| Crystal | Case | Functional | Remark | Result |
|---|---|---|---|---|
| Ti substituting for Al at the Al3Sc(111)/N-terminated WC-type TaN(0001) coincidence interface | A = 0.87 nm² per solute, coincidence lattice of 1:4 surface meshes, azimuthal rotation 0°, TaN strained by -1.6% and -1.6% | RPBE | the same calculation in r2SCAN missed its lab check; an idealized interface, with no sites tried inside the TaN; a lower, rearranged form isn't counted; the conductor would break within itself first; the fracture surfaces are metastable | Δ(2γ_int) per solute atom in the Rice-Wang model, solute on the Al3Sc fracture surface (negative = embrittling) 1.31 eV |
| Ge | substitutional Co atom, at the measured lattice, charge -2, spin 3/2, about Td symmetry, nucleus: Co with 4 Ge at 2.35 to 2.36 Å, part of the defect and with the most spin | PBEsol on HSE06 geometries | - | integrated spin magnetization in the atom's Voronoi volume 1.724 electrons |